Relaxed structures from a DFT study of As on Ga's site near the interface of Al2O3 on As-terminated In0.5Ga0.5As(001)

They can include metastable forms and reference structures, such as a clean host or a free molecule. Learned potentials proposed many of the starting structures, and made any amorphous part.

A periodic cell (Al116As113Ga47H8In48O162, charge +2), relaxed in HSE06:
494
Lattice="11.849 11.7451 0 -11.849 11.7451 0 -0.5169 -0.4714 31.2563" pbc="T T T"
As 4.176 4.728 0.217
As -10.924 12.479 0.211
As -3.9 13.811 0.241
As 7.953 13.811 0.233
As 4.169 16.485 0.194
As -3.721 7.74 0.278
As 0.922 12.468 0.256
As -3.729 19.465 0.279
As -1.199 4.843 0.391
H 5.272 5.766 0.409
As -1.184 16.59 0.376
H 5.269 17.519 0.379
As 0.675 6.496 0.468
As 0.678 18.261 0.456
As -8.39 9.342 0.623
As 3.466 9.368 0.648
As 9.598 9.682 0.645
As -2.236 9.694 0.651
In -0.054 2.756 1.545
In -6.057 8.711 1.521
In 5.803 8.734 1.535
In 0.033 14.562 1.522
Ga -9.207 11.462 1.584
Ga 2.687 11.5 1.626
In -6.137 14.639 1.627
In 5.746 14.711 1.646
Ga -3.384 11.732 1.711
Ga 8.528 11.755 1.739
Ga 2.623 5.713 1.893
Ga -2.835 5.932 1.874
In -0.127 8.598 1.863
Ga 2.647 17.499 1.869
Ga -2.767 17.702 1.873
In -0.134 20.366 1.852
As -7.759 13.072 2.994
As 4.151 13.08 3.005
As -4.459 4.412 3.113
As -1.736 13.135 3.1
As 10.087 13.141 3.102
As -4.479 16.144 3.147
As 4.2 7.195 3.153
As -4.607 10.165 3.198
As 7.249 10.181 3.199
As 4.201 18.953 3.175
As 1.407 4.119 3.282
As 1.406 10.133 3.285
As 1.467 15.877 3.281
As 1.393 21.882 3.297
As -1.689 7.301 3.504
As -1.682 19.066 3.526
In -6.228 11.653 4.571
In 5.671 11.676 4.642
As -3.148 14.565 4.601
Ga 8.696 14.578 4.587
In 5.67 5.746 4.748
Ga 2.814 8.636 4.69
In -0.218 11.593 4.713
In 11.583 11.625 4.654
Ga -9.026 14.474 4.68
Ga 2.894 14.481 4.679
In -0.087 17.409 4.714
In 5.726 17.471 4.68
Ga 2.81 20.391 4.669
In -0.13 5.646 4.77
Ga -3.194 8.742 4.766
Ga 8.65 8.783 4.77
As -7.711 10.171 6.146
As 4.139 10.164 6.135
As -10.437 13.033 6.124
As 1.465 13.03 6.118
As -4.541 13.102 6.08
As 7.327 13.108 6.085
As -1.818 4.239 6.16
As 4.138 4.213 6.174
As -4.558 7.225 6.16
As 1.452 7.178 6.168
As 7.274 7.248 6.157
As -1.796 10.172 6.203
As 10.044 10.2 6.206
As -1.802 15.976 6.156
As 4.195 15.965 6.168
As 1.455 18.926 6.178
In -0.175 2.782 7.597
Ga 2.775 5.716 7.641
Ga -3.168 5.753 7.618
In -0.167 8.648 7.631
In -6.123 8.702 7.635
Ga -9.092 11.595 7.635
Ga 8.672 11.669 7.623
In -0.122 14.464 7.612
Ga 2.81 17.45 7.613
Ga -3.246 17.533 7.64
In -0.182 20.417 7.609
In 5.71 8.722 7.66
Ga -3.103 11.637 7.653
Ga 2.788 11.579 7.655
In 5.779 14.522 7.655
In -6.111 14.578 7.674
As -4.518 4.294 9.106
As 1.397 4.263 9.08
As -1.8 7.213 9.092
As 4.136 7.192 9.079
As -10.443 10.126 9.103
As 1.411 10.124 9.11
As -4.525 10.194 9.08
As 7.332 10.184 9.093
As -7.691 13.05 9.099
As -1.765 13.095 9.096
As 4.159 13.059 9.108
As 10.069 13.089 9.076
As -4.526 16.039 9.127
As 1.4 16.021 9.063
As -1.793 18.946 9.073
As 4.142 18.937 9.07
Ga -3.124 2.824 10.54
Ga 2.781 2.814 10.549
Ga 2.779 14.549 10.546
In -0.196 -0.13 10.554
In -0.227 5.708 10.559
In 5.687 5.755 10.604
Ga 2.771 8.623 10.572
Ga -3.149 8.717 10.571
Ga 8.687 8.71 10.57
In -6.092 11.617 10.619
In -0.179 11.602 10.576
In 5.758 11.614 10.619
Ga -3.122 14.571 10.564
In -0.225 17.451 10.555
In 5.705 17.488 10.581
Ga 2.771 20.369 10.555
As -4.55 7.235 12.008
As 1.361 7.165 12.015
As -7.666 10.058 11.998
As 4.184 10.06 12.005
As 10.079 10.166 12.044
As -10.465 13.125 11.992
As -4.486 13.147 12.032
As 1.384 13.131 12.004
As 7.366 13.148 12.026
As 1.364 18.912 12.006
As -4.547 18.975 12.019
As -1.77 4.218 12.058
As 4.125 4.248 12.07
As -1.774 10.173 12.056
As -1.764 15.968 12.065
As 4.124 15.999 12.056
Ga -9.056 11.596 13.32
Ga 2.795 11.596 13.327
Ga -3.196 5.718 13.418
Ga -3.197 17.462 13.429
Ga 2.67 5.675 13.511
In -0.188 8.656 13.513
Ga -3.089 11.731 13.512
Ga 8.758 11.727 13.5
Ga 2.673 17.42 13.502
In -0.188 20.403 13.507
In -0.165 2.794 13.607
In -6.098 8.647 13.601
In 5.75 8.649 13.608
In -0.164 14.538 13.619
In -6.056 14.589 13.567
In 5.791 14.587 13.554
As -10.428 10.248 14.819
As 1.419 10.25 14.823
As -7.707 13.001 14.802
As 4.144 13.005 14.802
As 4.011 7.133 14.943
As -1.877 7.151 14.874
As -4.45 10.271 14.902
As 7.402 10.272 14.902
As -1.873 18.898 14.875
As 4.011 18.878 14.937
As -1.715 1.343 15.146
As 1.383 4.246 15.148
As -4.545 4.42 15.053
As 1.387 15.996 15.149
As -4.543 16.164 15.064
As -1.716 13.091 15.156
Ga -3.07 8.781 16.32
Ga 8.78 8.783 16.32
Ga -9.005 8.87 16.289
Ga 2.844 8.871 16.292
In -6.228 11.551 16.384
In 5.624 11.554 16.383
Ga -9.067 14.276 16.428
Ga 2.784 14.277 16.429
Ga -3.148 2.94 16.471
In -0.327 5.794 16.487
Ga -3.146 14.687 16.483
In -0.324 17.541 16.488
In 5.509 5.728 16.581
In -11.933 11.518 16.616
In -0.083 11.516 16.621
In 5.51 17.471 16.574
As -5.277 7.978 17.511
As 0.737 7.99 17.497
As 6.573 7.98 17.513
As 0.738 19.737 17.496
H -3.42 12.079 17.733
H 8.431 12.082 17.732
As -9.719 12.316 17.783
As 2.13 12.317 17.785
As -4.53 13.113 17.766
As 7.321 13.116 17.764
As -7.275 15.264 17.763
As 4.575 15.266 17.762
As -1.208 9.473 17.92
As -7.167 9.597 17.865
As 4.683 9.6 17.866
As -1.206 21.22 17.919
As -1.857 4.511 18.245
As -1.855 16.257 18.248
H 1.057 7.695 18.947
H 1.061 19.442 18.946
Al 3.013 3.958 19.447
Al 3.014 15.701 19.447
O -2.249 11.51 19.739
O 9.598 11.511 19.737
O 1.412 4.665 19.757
O -4.969 5.906 19.827
O 1.413 16.409 19.756
O -4.97 17.653 19.828
Al -0.161 3.748 19.865
Al -4.933 7.849 19.908
Al 6.915 7.851 19.91
Al -0.159 15.491 19.866
O -0.003 1.961 19.961
Al -3.214 5.717 19.972
O -0.001 13.704 19.965
Al -3.215 17.464 19.973
Al -10.28 12.796 20.079
Al 1.571 12.794 20.082
O -4.907 9.621 20.187
O 6.939 9.622 20.191
Al -4.381 13.49 20.194
Al 7.465 13.493 20.193
O -7.325 12.101 20.31
O 4.519 12.1 20.313
O -3.074 7.49 20.398
O -3.075 19.238 20.397
Al -1.449 1.054 20.496
O -2.716 2.34 20.517
Al -3.517 10.675 20.514
Al 8.329 10.678 20.514
Al -1.448 12.797 20.499
O -2.713 14.083 20.519
O 3.825 5.168 20.566
Al -6.22 10.826 20.621
Al 5.626 10.826 20.625
O 3.826 16.912 20.566
O -9.097 14.245 20.661
O 2.751 14.245 20.664
O -5.748 14.541 20.708
O 6.097 14.541 20.709
Al -7.342 13.709 20.761
Al 4.505 13.708 20.766
Al -6.37 5.753 20.878
Al 5.477 5.754 20.879
O -4.723 11.914 20.949
O 7.123 11.917 20.947
Al 2.134 5.842 21.049
Al 2.136 17.586 21.048
O -6.394 7.518 21.089
O 5.453 7.519 21.092
O -10.72 11.622 21.277
O 1.132 11.618 21.28
O 2.634 7.521 21.416
O 2.635 19.266 21.41
O -0.697 3.863 21.591
O -3.101 4.961 21.598
O 0.395 6.384 21.607
O -0.697 15.611 21.59
O -3.102 16.707 21.598
O 0.396 18.131 21.602
Al -2.011 8.25 21.661
Al -2.013 19.999 21.659
O -0.312 20.631 21.848
O -0.311 8.882 21.853
O -2.715 9.879 21.875
O 9.133 9.883 21.874
Al -2.51 3.325 22.01
Al -7.706 8.322 22.007
Al 4.142 8.322 22.012
O -7.114 10.04 22.012
O 4.732 10.041 22.016
Al -2.508 15.072 22.009
O -1.351 0.745 22.275
O -1.349 12.486 22.277
O -5.601 5.13 22.405
Al 1.08 7.845 22.399
Al 0.644 10.395 22.365
O -5.601 16.875 22.405
Al 1.08 19.595 22.389
Al 0.642 22.144 22.362
O 1.995 4.759 22.501
O -7.425 14.397 22.499
O 4.421 14.396 22.502
Al -5.663 15.074 22.459
Al 6.184 15.075 22.46
O 1.993 16.504 22.501
Al 0.197 4.981 22.631
O -4.049 14.297 22.642
O 7.797 14.298 22.641
Al 0.197 16.73 22.629
Al 2.719 3.191 22.717
Al 2.716 14.935 22.719
Al -3.918 5.892 22.914
Al -3.919 17.64 22.914
O -2.582 7.169 22.984
O -9.926 9.396 23.029
O 1.922 9.392 23.039
O -2.581 18.917 22.982
Al -2.113 10.855 23.216
Al 9.734 10.86 23.215
Al -0.429 1.848 23.321
O 1.248 2.422 23.295
Al -0.429 13.591 23.323
O 1.247 14.164 23.298
Al -7.054 10.978 23.574
Al 4.792 10.978 23.58
O -1.743 2.998 23.665
O -7.746 7.725 23.714
O 4.104 7.727 23.719
O -1.741 14.744 23.665
O -0.44 10.731 23.819
O -5.951 12.49 23.752
O 5.894 12.491 23.754
O -0.442 22.481 23.815
O -3.376 11.765 24.015
O 8.469 11.768 24.013
Al -4.371 13.225 24.008
Al 7.475 13.228 24.01
O 1.239 7.285 24.098
O -8.305 12.258 24.11
O 3.54 12.259 24.118
O 1.236 19.037 24.089
O -4.763 18.783 24.244
O -0.396 5.163 24.32
O -4.762 7.03 24.25
O -5.724 14.899 24.312
O 6.123 14.9 24.313
O -0.397 16.913 24.318
O -3.524 4.853 24.375
O -5.722 10.002 24.366
O 6.125 10.003 24.371
Al -7.208 13.686 24.423
Al 4.639 13.687 24.427
O -3.524 16.601 24.376
Al -9.27 8.567 24.549
O -2.806 9.432 24.522
O 9.042 9.438 24.52
O 3.228 3.295 24.603
Al -3.045 7.711 24.623
Al 2.58 8.564 24.557
O 3.224 15.037 24.606
Al -3.048 19.462 24.618
Al -6.463 7.18 24.781
Al 5.389 7.185 24.785
O -8.086 9.968 24.844
Al -1.885 4.285 24.886
O 3.761 9.969 24.852
Al -4.142 10.443 24.95
Al -1.884 16.032 24.884
O -0.022 1.408 25.001
Al 7.705 10.448 24.951
O -0.026 13.149 25.003
Al -5.169 4.65 25.084
Al -5.168 16.392 25.085
Al 1.538 2.394 25.189
Al 1.536 14.135 25.194
O 5.109 5.479 25.256
Al 0.83 6.062 25.331
O 5.103 17.221 25.256
Al 0.825 17.822 25.322
Al -11.972 11.469 25.388
Al -0.124 11.464 25.39
Al -8.826 11.449 25.658
Al 3.022 11.449 25.668
Al 3.602 4.607 25.793
O -3.941 13.413 25.801
O 7.905 13.415 25.8
Al 3.596 16.351 25.794
O 2.493 5.905 25.948
O -10.492 10.745 25.933
O 1.354 10.748 25.95
O 2.482 17.645 25.942
O -2.264 6.981 25.957
Al -6.536 9.843 25.981
Al 5.314 9.846 25.988
O -2.274 18.731 25.955
O 1.008 3.695 26.225
O 0.997 15.428 26.23
O -6.524 8.087 26.313
O 5.324 8.089 26.32
O 2.225 8.44 26.313
O -9.387 13.048 26.267
O 2.46 13.048 26.278
O -6.903 13.715 26.251
O 4.943 13.719 26.254
O 2.224 20.181 26.305
O -1.98 3.452 26.437
O -1.98 15.198 26.436
O -1.514 11.789 26.484
O 10.335 11.793 26.479
Al -2.318 1.668 26.59
O -4.744 10.249 26.588
O 7.104 10.253 26.589
Al -2.313 13.411 26.588
Al -5.288 14.091 26.732
Al 6.56 14.093 26.735
O -5.027 15.852 26.736
O 6.823 15.855 26.735
O 0.316 6.684 26.932
O -7.435 11.107 26.869
O 4.409 11.105 26.88
O 0.306 18.434 26.924
Al -1.243 7.543 27.234
Al -1.25 19.295 27.228
O -0.695 9.242 27.266
Al 1.141 9.553 27.341
O -0.699 20.991 27.261
Al 1.14 21.298 27.33
O 3.527 3.849 27.439
O 3.511 15.594 27.443
Al 2.171 6.995 27.461
Al -8.341 13.776 27.513
Al 3.509 13.776 27.52
Al 2.168 18.735 27.457
Al 1.117 3.646 27.964
Al -6.63 7.617 28.044
Al -1.219 10.816 27.98
Al 10.632 10.823 27.977
Al 1.12 15.393 27.966
Al 5.216 7.619 28.052
Al -4.162 10.021 28.248
O 3.844 18.275 28.246
Al -2.151 3.71 28.283
Al -5.085 4.845 28.334
O 3.84 6.53 28.257
Al 7.686 10.027 28.251
Al -2.149 15.457 28.277
Al -5.087 16.588 28.335
O -2.468 1.936 28.36
O -5.252 6.579 28.431
O 6.593 6.575 28.433
O -3.458 8.473 28.401
O 8.376 8.472 28.408
O -11.378 11.115 28.374
O 0.462 11.113 28.398
O -2.47 13.681 28.36
O -4.946 13.78 28.406
O 6.905 13.777 28.403
O 1.861 2.121 28.603
Al -7.092 11.217 28.627
Al 4.755 11.223 28.639
O 1.851 13.865 28.619
O 1.79 20.19 28.645
O -0.488 4.104 28.659
O -3.379 4.912 28.749
O 1.708 5.256 28.714
O 1.793 8.447 28.656
O -2.798 11.117 28.706
O 9.052 11.117 28.703
O -0.489 15.854 28.664
O 1.701 17.021 28.698
O -1.506 6.759 28.825
O -7.128 9.159 28.779
O 4.713 9.157 28.793
O -3.38 16.653 28.751
O -1.513 18.507 28.818
O -7.393 13.08 28.887
O 4.455 13.083 28.892
Al 3.617 4.886 28.954
O -5.295 11.189 29.001
O 6.55 11.185 29.004
Al 3.623 16.635 28.954
Al -3.406 6.857 29.084
Al -3.41 18.599 29.081
O -8.859 11.037 29.184
O 2.983 11.043 29.203
Al -3.849 12.555 29.166
Al 8.004 12.558 29.176
O -6.418 15.841 29.212
O 5.43 15.841 29.202
Al -0.068 5.736 29.297
Al -10.288 12.197 29.331
Al 1.552 12.199 29.343
Al -0.064 17.495 29.278
Al -8.777 9.275 29.567
Al 3.071 9.279 29.583
Al -6.18 14.099 29.659
Al 5.677 14.099 29.668
H -2.385 9.469 30.472
H -2.374 21.155 30.464

A periodic cell (Al116As113Ga47H8In48O162, charge +1, net moment 1 μB), relaxed in HSE06:
494
Lattice="11.849 11.7451 0 -11.849 11.7451 0 -0.5169 -0.4714 31.2563" pbc="T T T"
As 4.137 4.732 0.186
As -10.908 12.483 0.224
As 0.921 12.48 0.24
As -3.895 13.812 0.245
As 7.949 13.816 0.234
As 4.163 16.48 0.197
As -3.724 19.52 0.247
As -3.724 7.732 0.278
As -1.207 4.835 0.395
H 5.243 5.757 0.383
As -1.191 16.601 0.377
H 5.263 17.514 0.384
As 0.658 6.498 0.481
As 0.679 18.263 0.472
As -8.382 9.352 0.629
As 3.458 9.369 0.639
As 9.618 9.713 0.637
As -2.246 9.69 0.652
In -6.054 8.712 1.536
In 5.792 8.739 1.54
In -0.011 14.545 1.535
In -0.049 2.757 1.555
Ga -9.186 11.473 1.604
Ga 2.668 11.496 1.619
In -6.15 14.684 1.615
Ga -3.364 11.738 1.73
Ga 8.532 11.759 1.745
In 5.736 14.703 1.655
Ga -2.825 17.733 1.819
Ga 2.615 5.722 1.891
Ga -2.841 5.927 1.877
In -0.143 8.605 1.875
Ga 2.639 17.484 1.883
In -0.139 20.366 1.868
As -7.726 13.074 3.005
As 4.137 13.073 3.008
As -4.519 16.24 3.012
As -4.465 4.406 3.118
As -1.737 13.121 3.106
As 10.089 13.141 3.111
As 4.18 7.208 3.159
As -4.602 10.163 3.207
As 7.253 10.178 3.199
As 4.195 18.948 3.179
As 1.417 4.116 3.286
As 1.395 10.137 3.294
As 1.445 15.867 3.283
As 1.4 21.881 3.301
As -1.695 7.29 3.512
As -1.703 19.047 3.503
In -6.209 11.647 4.613
In 5.666 11.669 4.639
As -3.189 14.571 4.611
Ga 8.694 14.574 4.594
In 5.692 5.746 4.691
Ga 2.803 8.641 4.685
In -0.239 11.597 4.707
In 11.59 11.621 4.66
Ga -9.004 14.472 4.681
Ga 2.874 14.473 4.681
In -0.113 17.399 4.725
In 5.719 17.467 4.686
Ga 2.804 20.381 4.682
In -0.125 5.64 4.771
Ga -3.194 8.739 4.776
Ga 8.654 8.765 4.768
As -7.718 10.156 6.15
As 4.14 10.155 6.138
As -10.426 13.031 6.125
As 1.451 13.023 6.126
As 7.323 13.1 6.087
As -1.815 4.234 6.165
As 4.181 4.206 6.16
As -4.561 7.216 6.167
As 1.46 7.168 6.171
As -1.796 10.162 6.218
As 10.046 10.191 6.205
As -4.539 13.019 6.159
As -1.778 15.976 6.189
As 4.185 15.956 6.169
As 1.446 18.915 6.173
As -4.564 18.97 6.154
In -0.168 2.773 7.597
Ga -3.168 5.747 7.623
Ga 2.8 5.697 7.624
In -0.166 8.636 7.629
In -6.129 8.692 7.642
In 5.72 8.703 7.646
Ga -9.09 11.585 7.641
Ga 8.673 11.658 7.621
In -0.129 14.469 7.624
Ga 2.798 17.441 7.615
Ga -3.211 17.509 7.633
In -0.183 20.404 7.611
Ga -3.132 11.594 7.686
Ga 2.784 11.573 7.652
In -6.095 14.533 7.671
In 5.773 14.515 7.653
As -4.519 4.283 9.108
As 1.41 4.253 9.076
As -1.796 7.201 9.1
As 4.143 7.18 9.076
As -10.445 10.115 9.107
As -4.526 10.147 9.12
As 1.413 10.112 9.112
As 7.333 10.172 9.092
As -7.698 13.043 9.112
As -1.768 13.074 9.099
As 4.158 13.051 9.112
As 10.071 13.082 9.075
As -4.521 16.024 9.119
As 1.409 16.005 9.08
As -1.796 18.945 9.085
As 4.136 18.923 9.074
Ga -3.122 2.815 10.541
In -0.196 -0.138 10.554
Ga 2.78 2.801 10.554
In -0.217 5.694 10.553
In 5.698 5.738 10.593
Ga 2.775 8.611 10.566
Ga -3.15 8.686 10.594
Ga 8.691 8.704 10.573
In -6.095 11.604 10.62
In -0.18 11.593 10.575
In 5.76 11.604 10.613
Ga 2.785 14.542 10.556
Ga -3.12 14.558 10.557
In -0.224 17.443 10.553
In 5.702 17.476 10.582
Ga 2.769 20.359 10.559
As -4.551 7.209 12.026
As 1.366 7.154 12.015
As -7.668 10.048 12.005
As 4.187 10.05 12.005
As -10.468 13.116 12
As -4.484 13.135 12.034
As 1.386 13.118 12.008
As 7.367 13.138 12.028
As 1.363 18.901 12.012
As -4.547 18.964 12.019
As -1.765 4.208 12.06
As 4.129 4.242 12.07
As -1.769 10.159 12.062
As 10.079 10.162 12.051
As -1.764 15.956 12.065
As 4.129 15.989 12.068
Ga -9.057 11.586 13.325
Ga 2.798 11.585 13.329
Ga -3.192 5.699 13.426
Ga -3.194 17.453 13.426
Ga 2.676 5.667 13.51
In -0.182 8.645 13.514
Ga -3.087 11.719 13.51
Ga 8.76 11.721 13.503
Ga 2.675 17.412 13.507
In -0.186 20.395 13.507
In -0.165 2.784 13.611
In -6.099 8.636 13.604
In 5.753 8.638 13.605
In -0.163 14.529 13.616
In -6.054 14.579 13.563
In 5.796 14.577 13.558
As -10.428 10.239 14.826
As 1.424 10.238 14.828
As -7.705 12.995 14.804
As 4.146 12.996 14.806
As -1.874 7.141 14.877
As 4.013 7.125 14.947
As -4.449 10.262 14.904
As 7.403 10.263 14.903
As -1.873 18.89 14.876
As 4.011 18.869 14.946
As -4.541 4.406 15.064
As -4.541 16.155 15.063
As -1.713 1.335 15.154
As 1.386 4.238 15.152
As -1.714 13.082 15.157
As 1.387 15.985 15.152
Ga -3.067 8.773 16.32
Ga 8.783 8.776 16.32
Ga -9.003 8.863 16.295
Ga 2.848 8.863 16.297
In -6.226 11.544 16.383
In 5.625 11.544 16.383
Ga -9.064 14.268 16.431
Ga 2.786 14.268 16.431
Ga -3.144 2.931 16.478
In -0.323 5.788 16.488
Ga -3.144 14.679 16.479
In -0.323 17.535 16.486
In 5.515 5.719 16.58
In -11.932 11.51 16.62
In -0.081 11.509 16.621
In 5.514 17.463 16.578
As -5.276 7.974 17.513
As 0.738 7.984 17.502
As 6.575 7.975 17.514
As 0.738 19.729 17.502
H -3.421 12.073 17.736
H 8.429 12.071 17.738
As -9.719 12.311 17.788
As 2.13 12.311 17.789
As -4.529 13.108 17.766
As 7.321 13.107 17.767
As -7.273 15.258 17.767
As 4.576 15.258 17.768
As -1.207 9.466 17.922
As -7.165 9.594 17.872
As 4.686 9.594 17.873
As -1.206 21.212 17.923
As -1.857 4.511 18.25
As -1.857 16.257 18.249
H 1.055 7.688 18.953
H 1.057 19.431 18.951
Al 3.014 3.959 19.446
Al 3.014 15.704 19.446
O -2.246 11.514 19.741
O 9.602 11.514 19.741
O 1.413 4.668 19.756
O -4.967 5.908 19.83
O 1.413 16.413 19.756
O -4.967 17.653 19.829
Al -0.161 3.751 19.866
Al -4.931 7.852 19.909
Al 6.918 7.852 19.909
Al -0.161 15.496 19.866
O -0.002 1.965 19.964
Al -3.212 5.72 19.975
O -0.002 13.71 19.964
Al -3.212 17.465 19.974
Al -10.279 12.799 20.08
Al 1.57 12.799 20.081
O -4.905 9.624 20.189
O 6.943 9.624 20.19
Al -4.38 13.493 20.192
Al 7.469 13.493 20.193
O -7.323 12.105 20.312
O 4.525 12.106 20.311
O -3.073 7.494 20.399
O -3.073 19.239 20.399
Al -1.446 1.057 20.5
O -2.714 2.341 20.521
Al -3.516 10.679 20.515
Al 8.332 10.679 20.515
Al -1.446 12.803 20.501
O -2.714 14.087 20.522
O 3.827 5.172 20.564
Al -6.219 10.829 20.621
Al 5.628 10.829 20.62
O 3.827 16.917 20.564
O -9.097 14.248 20.661
O 2.751 14.248 20.663
O -5.745 14.544 20.71
O 6.103 14.544 20.709
Al -7.341 13.715 20.759
Al 4.507 13.715 20.758
Al -6.369 5.756 20.878
Al 5.479 5.756 20.878
O -4.722 11.918 20.949
O 7.126 11.917 20.949
Al 2.136 5.846 21.046
Al 2.137 17.591 21.047
O -6.393 7.522 21.09
O 5.455 7.521 21.09
O -10.72 11.627 21.28
O 1.128 11.626 21.281
O 2.636 7.526 21.408
O 2.638 19.27 21.409
O -0.695 3.868 21.592
O -3.1 4.965 21.602
O 0.397 6.389 21.602
O -0.696 15.614 21.592
O -3.1 16.71 21.601
O 0.398 18.134 21.603
Al -2.012 8.256 21.661
Al -2.01 20.001 21.66
O -0.311 8.889 21.848
O -0.309 20.634 21.847
O -2.714 9.885 21.877
O 9.136 9.884 21.876
Al -2.508 3.329 22.013
Al -7.704 8.327 22.008
Al 4.144 8.327 22.008
O -7.112 10.045 22.014
O 4.733 10.045 22.012
Al -2.508 15.075 22.014
O -1.349 0.747 22.278
O -1.349 12.493 22.28
O -5.601 5.133 22.404
Al 1.082 7.855 22.387
Al -11.206 10.402 22.364
Al 0.641 10.402 22.366
O -5.601 16.878 22.405
Al 1.083 19.599 22.388
O 1.997 4.766 22.5
O -7.425 14.404 22.497
O 4.424 14.402 22.498
Al -5.662 15.078 22.46
Al 6.186 15.077 22.459
O 1.997 16.509 22.5
Al 0.199 4.987 22.63
O -4.048 14.303 22.647
O 7.8 14.301 22.645
Al 0.2 16.732 22.631
Al 2.72 3.197 22.72
Al 2.719 14.939 22.719
Al -3.919 5.897 22.917
Al -3.919 17.643 22.917
O -2.581 7.175 22.985
O -9.922 9.401 23.028
O 1.925 9.401 23.03
O -2.58 18.92 22.983
Al -2.116 10.859 23.221
Al 9.735 10.861 23.217
Al -0.426 1.852 23.323
O 1.248 2.43 23.295
Al -0.428 13.598 23.325
O 1.247 14.173 23.296
Al -7.052 10.984 23.577
Al 4.792 10.983 23.576
O -1.74 3.003 23.668
O -7.744 7.73 23.714
O 4.104 7.731 23.714
O -1.739 14.751 23.669
O -0.443 10.735 23.82
O -5.951 12.497 23.754
O 5.895 12.494 23.755
O -0.442 22.479 23.818
O -3.376 11.774 24.019
O 8.469 11.771 24.012
Al -4.373 13.234 24.016
Al 7.475 13.232 24.013
O 1.239 7.298 24.086
O -8.305 12.264 24.112
O 3.54 12.264 24.114
O 1.239 19.044 24.087
O -4.763 7.041 24.243
O -4.762 18.787 24.245
O -0.398 5.172 24.317
O -5.725 14.904 24.313
O 6.124 14.902 24.312
O -0.395 16.918 24.318
O -3.525 4.858 24.38
O -5.72 10.011 24.369
O 6.125 10.005 24.365
Al -7.208 13.692 24.428
Al 4.639 13.691 24.428
O -3.525 16.604 24.379
O -2.807 9.442 24.52
O 9.042 9.44 24.519
O 3.228 3.298 24.603
Al -3.049 7.72 24.621
Al -9.268 8.573 24.551
Al 2.579 8.572 24.552
O 3.227 15.042 24.604
Al -3.045 19.464 24.621
Al -6.462 7.184 24.782
Al 5.388 7.188 24.782
O -8.084 9.973 24.845
O 3.762 9.974 24.846
Al -1.883 4.29 24.891
Al 7.705 10.45 24.947
Al -1.883 16.04 24.891
O -0.016 1.403 24.997
Al -4.141 10.453 24.955
O -0.019 13.15 25
Al -5.169 4.646 25.09
Al -5.169 16.395 25.089
Al 1.539 2.394 25.192
Al 1.539 14.138 25.194
O 5.106 5.483 25.255
Al 0.824 6.085 25.319
O 5.106 17.224 25.256
Al 0.825 17.832 25.321
Al -11.971 11.467 25.39
Al -0.125 11.469 25.393
Al -8.823 11.454 25.662
Al 3.023 11.453 25.666
Al 3.597 4.613 25.794
O -3.946 13.419 25.808
O 7.904 13.417 25.803
Al 3.596 16.355 25.796
O 2.481 5.906 25.939
O -10.489 10.747 25.935
O 1.356 10.75 25.942
O 2.482 17.649 25.94
O -2.274 6.99 25.957
Al -6.533 9.847 25.985
Al 5.314 9.85 25.984
O -2.263 18.729 25.951
O 0.998 3.686 26.227
O 0.999 15.431 26.229
O -6.523 8.09 26.313
O 5.323 8.093 26.314
O 2.226 8.442 26.308
O -9.384 13.051 26.271
O 2.463 13.051 26.275
O -6.904 13.724 26.255
O 4.943 13.723 26.255
O 2.231 20.186 26.307
O -1.981 3.455 26.441
O -1.982 15.203 26.441
O -1.515 11.799 26.484
O 10.336 11.799 26.48
Al -2.321 1.671 26.597
O -4.742 10.251 26.591
O 7.104 10.256 26.584
Al -2.32 13.419 26.598
Al -5.291 14.097 26.746
Al 6.559 14.091 26.743
O -5.029 15.858 26.74
O 6.822 15.853 26.739
O 0.306 6.704 26.91
O -7.432 11.113 26.87
O 4.413 11.11 26.874
O 0.309 18.449 26.916
Al -1.251 7.551 27.235
Al -1.251 19.3 27.234
O -0.7 9.251 27.264
Al 1.139 9.556 27.336
O -0.694 20.998 27.26
Al 1.144 21.303 27.334
O 3.517 3.858 27.439
O 3.512 15.598 27.443
Al 2.157 6.993 27.461
Al -8.345 13.784 27.52
Al 3.507 13.78 27.524
Al 2.163 18.738 27.461
Al 1.112 3.654 27.964
Al -6.633 7.62 28.046
Al 5.209 7.623 28.046
Al -1.219 10.826 27.983
Al 10.635 10.827 27.98
Al 1.119 15.399 27.965
O 3.836 6.534 28.246
Al 7.694 10.024 28.242
O 3.841 18.276 28.246
Al -2.153 3.711 28.292
Al -5.087 4.848 28.338
Al -4.16 10.025 28.253
Al -2.151 15.463 28.29
Al -5.089 16.601 28.337
O -2.471 1.938 28.365
O -5.254 6.582 28.43
O 6.592 6.589 28.426
O -3.457 8.474 28.399
O 8.407 8.473 28.37
O -11.376 11.123 28.377
O 0.465 11.122 28.387
O -2.472 13.688 28.367
O -4.947 13.784 28.415
O 6.902 13.774 28.409
O 1.858 2.129 28.607
O 1.787 8.452 28.65
Al -7.092 11.225 28.63
Al 4.756 11.221 28.635
O 1.855 13.871 28.613
O 1.793 20.197 28.647
O -0.49 4.105 28.667
O 1.691 5.283 28.696
O -2.799 11.123 28.707
O 9.054 11.12 28.702
O -0.487 15.854 28.663
O -3.382 16.666 28.748
O 1.698 17.025 28.699
O -3.381 4.915 28.751
O -1.506 6.76 28.824
O -7.13 9.161 28.778
O 4.709 9.162 28.784
O -1.503 18.507 28.822
O -7.393 13.088 28.888
O 4.458 13.083 28.891
Al 3.612 4.895 28.954
O -5.297 11.189 29.002
O 6.553 11.178 28.998
Al 3.62 16.637 28.959
Al -3.408 6.861 29.091
Al -3.403 18.611 29.08
O -8.858 11.043 29.184
O 2.983 11.046 29.19
Al -3.851 12.559 29.183
Al 7.999 12.554 29.184
O -6.42 15.85 29.207
O 5.429 15.842 29.204
Al -0.078 5.735 29.318
Al -10.286 12.204 29.339
Al 1.554 12.204 29.343
Al -0.07 17.486 29.307
Al -8.775 9.281 29.573
Al 3.065 9.284 29.578
Al -6.182 14.109 29.673
Al 5.675 14.1 29.677
H -2.372 9.45 30.475
H -2.338 21.21 30.464
